First-principles data

CaZrGeO5 [P-1], (100) surface, ending in GeO over O and, on the other side, ending in Ca over O
functional: r2SCAN
average surface formation energy: 1.15 J/m^2
offset of occupied surface levels above the VB edge: 0.96 eV
mean tensile surface stress τ (in-plane average): -0.4 N/m

N2 O1 Si2 [Cmc21, No. 36], B_Si-Vac_N complex
functional: r2SCAN
remark: B_Si–v_N can rearrange into a lower defect
(0/-2) charge transition level above the VBM: 4.63 eV

YPt3B [P4mm], (101) surface, ending in half a plane of YPt over B and, on the other side, ending in half a plane of YPt over Pt
functional: r2SCAN
average surface formation energy: 1.85 J/m^2
mean tensile surface stress τ (in-plane average): 2.1 N/m

Cu1 Mn1 O6 Sb1 [P42nm, No. 102], (110) surface plane, 3 O termination above Cu2Mn2Sb2O6, from the bulk band edges
functional: r²SCAN+U
electron affinity χ: 6.8 eV

Ta3O6N [Cm], N vacancy, site 2a at 0.94 0 0.79
functional: r²SCAN with HSE06 band edges
remark: further charges may be stable; By its imaginary polar vibration the perfect crystal would distort at 0 K, and these numbers are for the undistorted form
E_ZPL (hole capture, initial charge +2): 2.49 eV
Franck–Condon relaxation energy on hole trapping by the +2 charge state: 1.10 eV
mean energy of the phonons coupled to hole capture by a centre of charge +2: 54 meV
lower bound on the Huang–Rhys factor S for hole capture in charge state +2: 20.4
classical activation barrier to radiationless hole capture at a centre of charge +2: 0.44 eV
peak photon energy emitted if hole capture by the +2 charge state is radiative: 1.40 eV

Ca1 In1 Sr1 Zn1 [F-43m, No. 216], (110) surface plane, Ca1 In1 Sr1 Zn1 termination above Ca1 In1 Sr1 Zn1
functional: r2SCAN
surface energy σ: 0.6 J/m^2

Al1 Ba1 In1 Te4 [P4/nbm, No. 125], neutral Vac_Te, in the tellurium-rich limit
functional: r²SCAN+rVV10
unrelaxed formation energy E_f: 3.15 eV
Δμ_tot: 0.0 μB

rocksalt LaSe [Fm-3m, No. 225], neutral Vac_Se, in the selenium-rich limit
functional: r²SCAN+rVV10
unrelaxed formation energy E_f: 5.18 eV